First-principles data

We ran WC on NaFeS3 (R-3) (remark: without LO-TO splitting) and found that its highest zone-center phonon frequency is 432 cm⁻¹. We ran AM05 on ordered InP0.4As0.4Sb0.2 (Imm2) (remark: doubtful: it includes the strain energy of another functional's geometry) and found that its formation energy is -0.17 eV per atom. We ran SevenNet-0 (machine-learned potential) on NiIr7 (Fm-3m) and found that its volume is 14.3 Å³ per atom. We ran GFN1-xTB (tight binding) on ZrS2 (Fd-3m) and found that its volume is 24.7 Å³ per atom. We ran HSE06 on BaCo2O6 (P-31m) and found that its volume is 13.1 Å³ per atom. We ran LDA on SrTe (P63/mmc) (remark: doubtful: it includes the strain energy of another functional's geometry) and found that its energy relative to the rocksalt structure is 61.82 meV/atom. When Ba2SrSiO5 (I4/mcm) is calculated with optB88-vdW (remark: doubtful: it includes the strain energy of another functional's geometry), the formation energy is -3.18 eV per atom. When ordered Na2InP0.5Sb0.5 (Amm2) is calculated with HSE12s, the calculated band gap is 0.00 eV. When Mg3Hf2ZrO9 (Cmmm) is calculated with SCAN, the calculated smallest direct gap is 1.508 eV. When ordered Ga0.6Al0.4As0.6P0.4 (Cm) is calculated with PBEsol, the volume is 21.7 Å³ per atom. We ran r²SCAN on TiV2Ga3 (Cmmm) and found that its volume is 14.3 Å³ per atom. We ran r²SCAN on Sc5GaN6 (P2/m) and found that its calculated band gap is 0.71 eV. When weberite-type La3TaO7 (uniaxial [100] strain of +1%, laterally clamped) is calculated with GW (G0W0 from r2SCAN), the calculated smallest direct gap is 5.425 eV. As measured, unstrained La3TaO7 (orthorhombic weberite, Cmcm) has a band gap of 4.6 eV. We ran PBEsol on ZrAgPdAl (F-43m) and found that its volume is 16.9 Å³ per atom. We ran PBEsol on W3VCN (Imm2) (biaxially strained by +3% in the (010) plane) and found that its lowest optical phonon at the zone centre (negative if imaginary) is 78.14 cm⁻¹. When Pb3S2Se (Immm) is calculated with WC (remark: doubtful: it includes the strain energy of another functional's geometry), the formation energy is -0.54 eV per atom.